DFT results

VTaCN [No. 25]
functional: rSCAN
D(E) averaged from about 0.2 eV below to about 0.2 eV above EF: 0.642 states/eV per atom

TaAuLiCl6 [No. 146], [1-100] axis strained uniaxially by -2%
functional: rev-vdW-DF2
remark: doubtful: the average over energy may be far from the value at the Fermi level itself, and can even change the other way
D(E) averaged from about 0.2 eV below to about 0.2 eV above EF: 0.628 states/eV per atom